Computed values

r²SCAN run on ErCu4Al [Cmmm] finished: cell volume per atom = 14.8 Å³/atom
r2SCAN+D4 run on ZrIrSb [F-43m] finished: net magnetization = 0.00 μB/atom